| compound | space group | method | minimum vertical band gap from one-shot GW with spin-orbit coupling [eV] | calculated energy of the minimum direct gap above Eg in G₀W₀ with SO coupling [eV] |
|---|---|---|---|---|
| Na4ZnP2 (sodium zinc phosphide) | R-3m, No. 166 | G₀W₀@r2SCAN (with r2SCAN's spin-orbit coupling added) | 2.34 | 0.15 |
| Ba2CaBi2 | Pnma | G₀W₀@r2SCAN (with r2SCAN's spin-orbit coupling added) | 0.63 | 0.00 |
| intermetallic Na4SrBi2 | Fd-3m, No. 227 | G₀W₀@r2SCAN (with r2SCAN's spin-orbit coupling added) | 0.79 | 0.00 |
| ZnBeTe2 | P-4m2 | G₀W₀@r2SCAN (with r2SCAN's spin-orbit coupling added) | 2.98 | 0.26 |
| Si2As2O7 | C2 | G₀W₀@r2SCAN (with r2SCAN's spin-orbit coupling added) | 8.09 | 0.45 |
| LiI | I4/mmm | G₀W₀@r2SCAN (with r2SCAN's spin-orbit coupling added) | 5.40 | 0.00 |
| ZnBe4Te5 | I-4 | G₀W₀@r2SCAN (with r2SCAN's spin-orbit coupling added) | 3.69 | 0.73 |
| rutile SnO2 | P42/mnm | G₀W₀@r2SCAN (with r2SCAN's spin-orbit coupling added) | 3.31 | 0.00 |
| Na2TiOS2 | P21/c, No. 14 | G₀W₀@r2SCAN | 4.53 | 0.00 |
| HgIn2Te3Se | P212121 | G₀W₀@r2SCAN (with r2SCAN's spin-orbit coupling added) | 0.88 | 0.00 |